With HSE06, we obtain for the (010) surface of V3W3Cr2 in Immm (10.7 Å film) (remark: doubtful: it includes the strain energy of another functional's geometry) a surface energy of 3.4 J/m2.

Calculations on the (101) surface of Ta5Cu4Ge4 in I4/m (3.4 Å film) with HSE06 (remark: doubtful: it includes the strain energy of another functional's geometry) yield a surface energy of 2.3 J/m2.